Calculated properties

CaZr2TeO8 (Cmmm), +3% biaxial strain in the (001) plane by SevenNet-l3i5+D3(BJ) (machine-learned potential) (remark: without LO-TO splitting) -> highest phonon wavenumber at q = 0 (without LO–TO splitting) 719 1/cm
Pb4HgS2Se3 (R3m) by optB88-vdW (remark: doubtful) -> directionally averaged hole effective mass (harmonic mean) 0.206 m_0
Co4Al3GaGe4 (I4mm) by AM05 -> V/N 13.9 Å^3/atom
Ba5AsP7 (Cm, monoclinic) by DFT-PBEsol -> vt (polycrystal) 2.239 km s⁻¹, Debye characteristic temperature from elastic data 241.2 K
CaNi3B (P4mm, tetragonal) by AM05 -> formation enthalpy -0.21 eV/atom
MgZn4STe4 (I-4, tetragonal) by PBE0-1/3 -> elastic stiffness constant C33 71.97 GPa, elastic stiffness constant C44 31.10 GPa, Poisson's ratio (Hill) 0.302, polycrystalline longitudinal elastic wave velocity vl 4.064 km s⁻¹, vt (polycrystal) 2.165 km s⁻¹, Debye characteristic temperature from elastic data 238.4 K
CaWO4 (I41/a, tetragonal), -1.5% [001] uniaxial strain by DFT-HSE06 -> frequency of the lowest Γ-point optical mode (negative values denote imaginary frequencies) 88.09 1/cm
CuCrO2 (Cmcm) by SOGGA -> total magnetic moment per atom 0.00 μB per atom
Ga2Si2O7 (C2/m, monoclinic) by r2SCAN+D3(BJ) -> V/N 10.3 Å^3/atom
Cs2SeI4 (I4/mmm, tetragonal) by r2SCAN+D4 -> me* 0.58 m_0
HfNbC2 (P-6m2, hexagonal) by DFT-HSE06 -> computed E_gap 0.00 eV
Ni2AuAg (Fm-3m, cubic) by AM05 -> formation enthalpy 0.17 eV/atom
HfSn3S3Se5 (P3m1) by rVV10 (remark: without LO-TO splitting) -> highest phonon wavenumber at q = 0 (without LO–TO splitting) 297 1/cm
Ta2WMoN4 (Amm2, orthorhombic) by PET-OMat-S (machine-learned potential) -> formation enthalpy -0.78 eV/atom
palmierite-type Ba3V2O8, (0001) biaxial strain, ε = -0.5% by DD-r2SCANH -> computed smallest direct gap 6.840 eV; vs lab value: unstrained Ba3V2O8 (rhombohedral, R-3m): optical gap = 4.0 eV (fundamental absorption boundary, optical absorption)
Si5Ge (P3m1) by DFT-HSE06 -> computed E_gap 1.07 eV
RbKLiP (P63mc) by DFT-HSE06 -> computed E_gap 0.75 eV
AuAg4In3 (P-6m2) by r2SCAN+SOC (remark: doubtful) -> DOS near EF (about ±0.2 eV) 0.345 states/eV per atom
Mg3Te2S (Cm, monoclinic) by r2SCAN+D3(BJ) -> computed E_gap 2.50 eV
VIrRh (P63/mmc, hexagonal) by DFT-PBEsol -> DOS near EF (about ±0.2 eV) 0.844 states/eV per atom, Hill shear modulus 132.6 GPa, Young's modulus (Voigt–Reuss–Hill average) 346.9 GPa, elastic stiffness constant C11 514.0 GPa, elastic stiffness constant C12 243.7 GPa, elastic stiffness constant C13 162.3 GPa
Hf2Ir (P4/mmm, tetragonal) by DFT-PBEsol -> bulk modulus B0 165 GPa
beta-SeO2 (Pmc21, orthorhombic), (001) biaxial strain, ε = +0.8% by r2SCAN+D3(BJ) -> computed smallest direct gap 4.298 eV
MgCd2BeS4 (Pm, monoclinic) by DFT-r2SCAN -> density ρ 3.694 g/cm3, mean nearest-neighbour distance 2.309 Å, a 6.476 Å, b-axis length 3.910 Å, unit-cell edge length c 6.859 Å, lattice angle β of the conventional cell 90.03 deg
ZrTe2 (R-3m, rhombohedral) by HSE06+D3(BJ) -> V/N 29.1 Å^3/atom